| formula | space group | functional | result |
|---|---|---|---|
| Mg5O4(OH)2 | P-3m1 | r2SCAN+rVV10 shifted to the HSE06 gap | refractive index at long wavelengths 1.64; electronic permittivity 2.70; refractive index at 589 nm 1.66; birefringence at long wavelengths 0.017; birefringence at 589 nm 0.016; Abbe number 68 |
| C₁₀H₆I₂ | Cc | r2SCAN+rVV10 shifted to the HSE06 gap | refractive index at long wavelengths 2.11; electronic permittivity 4.47; refractive index at 589 nm 2.40; birefringence at long wavelengths 0.458; birefringence at 589 nm 0.583; onset of direct absorption at 1 per μm 2.12 eV |
| ZnV2O4 | Cm | r2SCAN+U shifted to the HSE06 gap | refractive index at long wavelengths 2.14; electronic permittivity 4.60; refractive index at 589 nm 2.23; birefringence at long wavelengths 0.092; birefringence at 589 nm 0.129; Abbe number 13 |
| BaV2F8 | C2/m | r2SCAN+U shifted to the HSE06 gap | refractive index at long wavelengths 1.57; electronic permittivity 2.46; refractive index at 589 nm 1.58; birefringence at long wavelengths 0.080; birefringence at 589 nm 0.086; Abbe number 57 |
| Sr₄SnSe₅ | I4 | r2SCAN+rVV10 shifted to the HSE06 gap | refractive index at long wavelengths 2.49; electronic permittivity 6.18; refractive index at 589 nm 2.79; birefringence at long wavelengths 0.107; birefringence at 589 nm 0.421; onset of direct absorption at 1 per μm 2.53 eV |
| CaCr₂O₄ | Pmmn | r2SCAN+U shifted to the HSE06 gap | refractive index at long wavelengths 1.99; electronic permittivity 3.94; refractive index at 589 nm 2.03; birefringence at long wavelengths 0.084; birefringence at 589 nm 0.094; Abbe number 34 |
| Rb₂Yb₂SbP | P4mm | r2SCAN+rVV10 shifted to the HSE06 gap | refractive index at long wavelengths 2.55; electronic permittivity 6.50; refractive index at 589 nm 3.06; birefringence at long wavelengths 0.094; birefringence at 589 nm 0.291; onset of direct absorption at 1 per μm 1.72 eV |
| C₁₀H₇NO₂ | P1̄ | r2SCAN+rVV10 shifted to the HSE06 gap | refractive index at long wavelengths 2.06; electronic permittivity 4.25; refractive index at 589 nm 2.44; birefringence at long wavelengths 1.079; birefringence at 589 nm 1.809; onset of direct absorption at 1 per μm 2.57 eV |
| SrMnS₂ | P2₁/c | r2SCAN shifted to the HSE06 gap | refractive index at long wavelengths 2.27; electronic permittivity 5.14; refractive index at 589 nm 2.39; birefringence at long wavelengths 0.055; birefringence at 589 nm 0.060; Abbe number 14 |
| Ba₂CePoO₆ | R3̄ | r2SCAN shifted to the HSE06 gap | refractive index at long wavelengths 2.22; electronic permittivity 4.93; refractive index at 589 nm 2.33; birefringence at long wavelengths 0.032; birefringence at 589 nm 0.031; Abbe number 13 |
| NaLi₂YSb₂ | P3̄m1 | r2SCAN shifted to the HSE06 gap | refractive index at long wavelengths 3.36; electronic permittivity 11.3; refractive index at 589 nm 4.64; birefringence at long wavelengths 0.004; birefringence at 589 nm 1.721; onset of direct absorption at 1 per μm 1.35 eV |
| MgZr(BO₃)₂ | R3̄ | r2SCAN shifted to the HSE06 gap | refractive index at long wavelengths 1.80; electronic permittivity 3.24; refractive index at 589 nm 1.82; birefringence at long wavelengths 0.064; birefringence at 589 nm 0.066; Abbe number 53 |
| CsNiGaF₆ | P312 | r2SCAN+U shifted to the HSE06 gap | refractive index at long wavelengths 1.44; electronic permittivity 2.06; refractive index at 589 nm 1.44; birefringence at long wavelengths 0.008; birefringence at 589 nm 0.008; Abbe number 83 |
| (NH4)2CO3·H2O | Pnma | r2SCAN+rVV10 shifted to the HSE06 gap | refractive index at long wavelengths 1.47; electronic permittivity 2.16; refractive index at 589 nm 1.48; birefringence at long wavelengths 0.078; birefringence at 589 nm 0.083; Abbe number 71 |
| RbSrCoH₆ | F4̄3m | r2SCAN shifted to the HSE06 gap | refractive index at long wavelengths 1.77; electronic permittivity 3.15; refractive index at 589 nm 1.81; Abbe number 35; onset of direct absorption at 1 per μm 4.66 eV; calculated onset above band gap 0.34 eV |
| Ba5SnTe6 | C2/m | r2SCAN+rVV10 shifted to the HSE06 gap | refractive index at long wavelengths 2.57; electronic permittivity 6.60; refractive index at 589 nm 2.87; birefringence at long wavelengths 0.006; birefringence at 589 nm 0.014; onset of direct absorption at 1 per μm 2.60 eV |
| Ca₂MnWO₆ | P2₁/c | r2SCAN+U shifted to the HSE06 gap | refractive index at long wavelengths 2.14; electronic permittivity 4.60; refractive index at 589 nm 2.24; birefringence at long wavelengths 0.026; birefringence at 589 nm 0.032; Abbe number 14 |
| KGdP₂O₇·2H₂O | P2₁/c | r2SCAN shifted to the HSE06 gap | refractive index at long wavelengths 1.55; electronic permittivity 2.40; refractive index at 589 nm 1.56; birefringence at long wavelengths 0.016; birefringence at 589 nm 0.016; Abbe number 81 |
| CaCuP₂O₇ | P2₁/c | r2SCAN shifted to the HSE06 gap | refractive index at long wavelengths 1.65; electronic permittivity 2.73; refractive index at 589 nm 1.67; birefringence at long wavelengths 0.044; birefringence at 589 nm 0.051; Abbe number 58 |
| Na₆CeO₅ | I4mm | r2SCAN shifted to the HSE06 gap | refractive index at long wavelengths 1.74; electronic permittivity 3.03; refractive index at 589 nm 1.78; birefringence at long wavelengths 0.025; birefringence at 589 nm 0.025; Abbe number 22 |
| BaCuCmTe₃ | Cmcm | r2SCAN+rVV10 shifted to the HSE06 gap | refractive index at long wavelengths 2.88; electronic permittivity 8.31; refractive index at 589 nm 3.32; birefringence at long wavelengths 0.125; birefringence at 589 nm 0.279; onset of direct absorption at 1 per μm 1.62 eV |
| CaV4O6 | P21/m | r2SCAN+U shifted to the HSE06 gap | refractive index at long wavelengths 3.22; electronic permittivity 10.4; birefringence at long wavelengths 1.757; birefringence at 589 nm 1.951; onset of direct absorption at 1 per μm 0.68 eV; calculated onset above band gap 0.18 eV |
| Bi4Sb2S9 | C2/c | r2SCAN+rVV10 shifted to the HSE06 gap | refractive index at long wavelengths 3.16; electronic permittivity 9.96; refractive index at 589 nm 3.78; birefringence at long wavelengths 0.213; birefringence at 589 nm 0.458; onset of direct absorption at 1 per μm 2.32 eV |
| C13H20O6S | P-1 | r2SCAN+rVV10 shifted to the HSE06 gap | refractive index at long wavelengths 1.64; electronic permittivity 2.68; refractive index at 589 nm 1.65; birefringence at long wavelengths 0.058; birefringence at 589 nm 0.060; Abbe number 71 |